## diamond cubic Si (space group Fd-3m), Rh on Si's site, charge 0, spin 1/2, about C3v symmetry, nucleus: Si with 4 Si at 2.34 to 2.35 Å, 2.34 Å from the atom with the most spin, mean of 3 alike
PBEsol on HSE06 geometries results
remark: sensitive to the k-mesh; the isotropic part lacks core polarization
²⁹Si isotropic hf coupling (A_xx + A_yy + A_zz)/3: 1.31 MHz
anisotropic part b of the silicon-29 hyperfine interaction (where A∥ = a + 2b): 0.40 MHz

## monoclinic ZrO2, V_Zr-H_i complex, charge -3, C1 symmetry, local vibrational mode: the highest of 2, mainly a stretch of O-H
r2SCAN meta-GGA results
remark: the structure may be metastable in r2SCAN; rough, as the stretch pulls hard on its neighbours
mode frequency (harmonic): 3353 1/cm
harmonic vibrational frequency of the deuterated defect (H → D): 2445 1/cm
harmonic vibrational frequency with ¹⁸O substituted for ¹⁶O at an O site 0.98 Å from the defect H atom: 3342 1/cm

## bare Ir(111), reaction HfCl4 → HfCl3* + Cl*, 1.02 nm² cell, gas at 10 Pa
transition-state theory on rev-vdW-DF2//r2SCAN+rVV10 results
remark: this method missed its lab check on sticking probabilities; the product can fall back, so it assumes a further step that takes 1 s
log10(r_net / s⁻¹) per site at 150 °C, competing reactions neglected: -3.2
log10(r_net / s⁻¹) per site at 250 °C, competing reactions neglected: -2.4
log10(r_net / s⁻¹) per site at 350 °C, competing reactions neglected: -2.3
log10(r_net / s⁻¹) per site at 450 °C, competing reactions neglected: -3.5

## bare monoclinic HfO2(001), ordered monolayer of the carboxylic acid C11H5F17O2 (R-COOH → RCOO* + H*, R = 1H,1H,2H,2H-perfluorodecyl, H* on a surface anion), 3.79 molecules per nm², 1 per cell
BEEF-vdW on rev-vdW-DF2 geometries results
remark: not checked against measurements; includes a rearrangement of the surface
energy of reaction per attached molecule starting from the unfunctionalised substrate and the gas (negative if downhill): -2.62 eV

## isolated Ta atom on substrate-free 1H-MoTe2 single layer with a through-thickness Te divacancy, one Te atom missing from each face at the same lateral site
HSE06+rVV10 on r2SCAN+rVV10 geometries results
remark: the same calculation in r2SCAN+rVV10 missed its lab check
E_bind at the most favourable binding site, free-atom reference, positive when bound: 7.31 eV
saddle-point energy for permeation relative to the free atom: -6.32 eV
energy relative to an adatom on the pristine sheet at its deepest site: -4.90 eV
transition-state energy of through-layer migration, adatom on the pristine layer as reference: -3.91 eV

## NH2N(ads) → NHN(ads) + H(ads) on the Mo(110) surface
rev-vdW-DF2 results
remark: not checked against measurements
Δ_rE for separately adsorbed species: -0.62 eV

## α-cristobalite SiO2(101) with 4.9 Si-CH3 per nm², surface C atom (bonded to 3 H and Si; level with the surface's top heavy atom; one of 4 alike)
PBEsol ΔSCF on r2SCAN+rVV10 geometries results
remark: its lab check passed, but had no case like this
C 1s photoelectron peak position on a vacuum-referenced binding-energy scale calibrated with one experimental line: 289.31 eV

## clean InN(0001) surface with indium adatoms in a (2×2) arrangement, reaction H2(g) → H* + H* (dissociative adsorption; H goes to the In adatom and H to the In rest atom) at an adatom and the nearest rest atom (bare In and bare In), in-plane supercell area 1.30 nm²
transition-state theory on RPBE//r2SCAN+rVV10 results
remark: r2SCAN+rVV10 missed its lab check on barriers; its electronic state is in doubt; the path was followed in a higher electronic state
log10(rate/s⁻¹) per free site from the gas at 1 Torr, 400 °C: -1.8
log10(rate/s⁻¹) per free site from the gas at 1 Torr, 550 °C: -0.8
log10(rate/s⁻¹) per free site from the gas at 1 Torr, 700 °C: -0.1

## amorphous InGaZnO4, O atom (bonded to 1 In, 2 Ga and 1 Zn; 3.21 Å from the defect) at interstitial H (charge -1; as H on metal; nearest metals Ga at 1.7 Å, Zn at 1.7 Å, Zn at 2.8 Å, Ga at 3.1 Å and Zn at 3.2 Å)
r2SCAN meta-GGA results
remark: such values missed their lab check; a learned potential made the glass; usually not the lowest form at this charge
C_Q (e²qQ/h) of ¹⁷O: -2.38 MHz
asymmetry parameter η of the electric field gradient tensor: 0.61

## free-standing monolayer phosphorene
dielectric-dependent range-separated hybrid r2SCAN results
remark: such values missed their lab check
energy of the top of the valence band, referenced to the vacuum level: -5.76 eV

## H at the fcc Cu Σ13(320)[001] STGB, interstitial, 1.45 solute atoms/nm²
PBEsol + Landauer transport results
remark: the same calculation in r2SCAN missed its lab check on pure metals' clean boundaries; may not be converged
change in specific resistance relative to the clean grain boundary: 0.015 fΩ m²
specific resistance (resistance × area): 0.131 fΩ m²
average electron reflection coefficient: 13.3 %
Landauer conductance per unit area: 1.012 ×10¹⁵ S/m²

## alpha-Al2O3, Sb_Al defect, charge -3, spin 1/2, about C1 symmetry, nucleus: O with 4 Al at 1.82 to 2.00 Å, 3.0 Å from the atom with the most spin
DD-PBE0 on HSE06 geometries results
remark: this charge is never the stable one
isotropic part of the ¹⁷O hyperfine tensor: -97.5 MHz
uniaxial hyperfine constant b of the oxygen-17 nucleus (A∥ = a + 2b): -7.52 MHz
e²qQ/h for ¹⁷O: 2.27 MHz
spin-up minus spin-down electron count in the atom's Voronoi cell: 0.084 electrons

## Ga1 Zr1 (space group I41/amd), geometry optimized at the r²SCAN level
PBEsol + Boltzmann transport with a constant mean free path results
remark: not checked against measurements
three-axis average of the transverse orbital MR at a field-mean free path product of 100 T nm: 1.1 %
three-axis average of the transverse orbital MR at a field-mean free path product of 1000 T nm: 43 %
three-axis-averaged longitudinal orbital magnetoresistance at Bλ = 100 T·nm: 0.43 %
three-axis-averaged longitudinal orbital magnetoresistance at Bλ = 1000 T·nm: 12 %

## a free-standing (100) film of 8 cation layers cut from polar orthorhombic (Pca21) Hf0.5Zr0.5O2, polar axis c, Hf and Zr in alternate planes, with 2 H2O taken up on each face per 26 Å² cell
r2SCAN+rVV10 results
remark: not checked against measurements
average length of the bond from H2O to its 1 coordinating metal ion at the negative polar termination: 2.34 Å
mean q_Bader of H2O bound to 1 cation (P− surface): 0.01 e

## Si2 Ti1 (space group Cmcm), O_i defect, O incorporated from H2O with loss of H2, at its preferred site coordinated to 2 Si and 2 Ti
PBEsol on rescaled r2SCAN geometries results
remark: not checked against measurements
E_sol (no ZPE): 1.96 eV
solution energy including r2SCAN zero-point energy: 1.76 eV

## a-Si3N4 with 4.3 NH2/nm² and 4.3 NH/nm², reaction N-H* + Ti(NMe2)4 → N-Ti(NMe2)3* + HNMe2 (Ti(NMe2)4 = tetrakis(dimethylamido)titanium), 1.16 nm² surface unit cell, gas-phase pressure of 10 Pa
transition-state theory on optB88-vdW//r2SCAN+rVV10 results
remark: r2SCAN+rVV10 missed its lab check on sticking probabilities; its edge-sharing tetrahedra may be unusually reactive; one patch of a glass that a learned potential made; the slab has a lower form
Arrhenius activation energy of the reaction from the adsorbed state at 250 °C: 0.45 eV
log10(k/s⁻¹) from the adsorbed state at 250 °C: 6.1
log10(k_−1/s⁻¹) for the reverse step at 250 °C: 10.3
log10 of the reactive sticking probability at 250 °C: -2.4

## Al1 Ni1 (space group Pm-3m), vacancy-mediated migration of Mo, substitutional on the Al site, paired with an Al vacancy, chemical potentials limited by the elemental phases or spontaneous vacancy formation, competing compounds neglected
optB86b-vdW on r2SCAN geometries results
remark: the same calculation in r2SCAN missed its lab check; diffusion in real samples may be far faster
activation energy for diffusion including vacancy formation in the nickel-rich limit: 2.65 eV
activation energy for diffusion including vacancy formation in the aluminum-rich limit: 3.72 eV

## layered hexagonal phase of GaN containing zinc at 25% and niobium at 12.5% of the cation sites, constrained to stay flat, fully relaxed, single Ga30Zn12Nb6N48 SQS
r2SCAN+rVV10 results
V per cation: 22.93 Å³
c/a: 1.402

## 4H-SiC, Ru_C defect, neutral defect on a quasi-cubic C site of the 4H lattice
r2SCAN + T-matrix results
remark: not checked against measurements
frequency of resonant phonon scattering: 2.5 THz

## first intermediate in the aqueous cleavage of the Si-N bond of Si(NH2)3-NHSiH3 (a cluster model of silicon nitride) by HO2⁻ (keeping its O-O bond), 3 further explicit waters, etchant at 1 mol/L, associative path; at this point: adduct
ωB97M-V/SMD//B3LYP-D4 results
Wiberg bond index of the Si–N bond to the leaving group: 0.73
net atomic charge of the silicon centre from intrinsic atomic orbitals: 1.68 e
charge of the departing N atom in the intrinsic atomic orbital basis: -1.17 e
Wiberg bond index (WBI) for the new Si-O bond: 0.40

## zinc-blende GaP, Mo_Ga defect, charge state +1, 2 unpaired electrons, free-carrier scattering neglected
r2SCAN + T-matrix and Boltzmann transport results
remark: this method missed its lab check on dopants that give free carriers; the defect's scattering is probably a little low; leaves out scattering by the defect's spin or reorientation
300 K lattice thermal conductivity at a defect density of 1E17 cm-3: 104 W m-1 K-1
lattice thermal conductivity at room temperature for a defect concentration of 1 × 10¹⁸ cm⁻³: 103 W m-1 K-1
phonon contribution to the thermal conductivity at room temperature with 1 × 10¹⁹ defects per cm³: 96.4 W m-1 K-1
lattice thermal conductivity at room temperature for a defect concentration of 1 × 10²⁰ cm⁻³: 64.7 W m-1 K-1
κ_lat(300 K) at a defect concentration of 1×10²¹ cm⁻³: 27.1 W m-1 K-1

## N2H4 adsorbate on Ni(111)
rev-vdW-DF2 results
remark: this method missed its lab check
adsorption energy (negative values indicate binding): -1.29 eV
formation energy with NH3(g) and H2(g) as reference states: 0.61 eV

## interstitial O in amorphous In-Ga oxide (In:Ga = 1:2), at a site where it rests at charge 0 as a peroxide ion, with O bonded to Ga at 1.90 Å, Ga at 1.97 Å, and O bonded to In at 2.15 Å, In at 2.26 Å
HSE06 hybrid DFT results
remark: a learned potential made the glass; not checked against measurements, and a related check on crystals missed; the RPA puts such levels lower in energy; one site in one model
(0/2-) charge transition level below the CBM: 1.25 eV

## gaseous GeCl2(OH)2⁻, doublet, anion of: dichlorodihydroxygermane
ωB97X-D3(BJ) results
bond angle ∠(O–Ge–O): 109 degrees

## Si-Si oxidation step for Si in NH3/H2O2/H2O solution (cluster model: Si(OH)3-SiH3), stepwise oxidation by 1 molar preassociated etchant with 3 added explicit waters
LC-ωPBE-D3(BJ)/SMD//B3LYP-D4 results
remark: this method missed its lab check
reactant-complex free energy at 25 °C, referenced to the free reactants: 27.5 kJ/mol
activation free energy from the separated reactants to the first transition state (Si–O bond formation) at 25 °C: 50.1 kJ/mol
Gibbs free energy of the intermediate (adduct) relative to the separated reactants at 25 °C: 38.5 kJ/mol
free energy of the second transition state (Si–O bond forming, Si–Si and O–O bonds breaking, hydrogen transfer) with respect to the isolated reactants at 25 °C: 77.9 kJ/mol
G(product complex) − G(separated reactants) at 25 °C: -514.6 kJ/mol

## Lu1 Sn2 Zn1 (space group P4/nmm), geometry optimized at the r²SCAN level
LAK + Boltzmann transport with a constant relaxation time results
remark: the same calculation in r2SCAN missed its lab check on Hall coefficients for a constant mean free path
low-field Hall coefficient R_0 for H ∥ a at T = 295 K: 0.902 ×10⁻¹⁰ m³/C
initial slope dρ_H/dB of the ordinary Hall resistivity at 295 K for B ∥ c (negative if electron-like): 0.979 ×10⁻¹⁰ m³/C
ordinary ⟨R_H⟩ (295 K, B → 0, orientation average): 0.928 ×10⁻¹⁰ m³/C

## CH2CHCH2O* + O* → CH2CHCHO* + OH* step on the (111) surface of Rh
rev-vdW-DF2 results
C-H bond length in the transition state (breaking bond): 1.49 Å
d_TS(H-O), forming bond: 1.41 Å
modulus of the imaginary harmonic frequency of the transition structure on a rigid slab: 1375 1/cm
total net Bader charge of the adsorbed species in the TS geometry: -0.97 e
zero-point energy contribution to the forward activation barrier: -0.19 eV

## β-Ga2O3, As_Ga defect, lowest-energy structure taken separately for each charge
HSE06 hybrid DFT results
remark: not checked against measurements
ΔE_f (q = 0) at a hydrostatic volume change ΔV/V_0 = -1.5%: 154 meV
ΔE_f (q = 0) at a hydrostatic volume change ΔV/V_0 = +1.5%: -154 meV
change in defect formation energy at -2% biaxial strain in the (001) plane for charge state 0: 289 meV
change in defect formation energy at +2% biaxial strain in the (001) plane for charge state 0: -305 meV
change in defect formation energy at -1% strain under uniaxial stress along [100], charge state 0: 46 meV
change in defect formation energy at +1% strain under uniaxial stress along [100], charge state 0: -45 meV

## gas-phase OH⁺ formation via e⁻ + MgF(OH) → MgF + OH⁺ + 2e⁻
CCSD(T)//ωB97X-D3(BJ) results
remark: not checked against measurements
reaction threshold energy from thermochemistry at 0 K: 17.63 eV

## the reaction Al(CH3)Cl* → AlCl* + CH3* on Al-terminated γ-TiAl(110)
rev-vdW-DF2 results
Al-C bond length in the transition state (breaking bond): 2.56 Å
modulus of the imaginary harmonic frequency of the transition structure on a rigid slab: 74 1/cm
total net Bader charge of the adsorbed species in the TS geometry: -0.95 e
zero-point energy contribution to the forward activation barrier: -0.01 eV

## CsCl-type YMg
r2SCAN meta-GGA results
unit-cell parameter a: 3.815 Å
experiment: a = 3.76 Å (CsCl type)

## gaseous Al(NEtMe2)⁺, singlet, cation of: (ethyldimethylamine)aluminium
ωB97X-D3(BJ) results
Hirshfeld charge on Al: 0.48 e
Hirshfeld charge on the ethyldimethylamine ligand: 0.51 e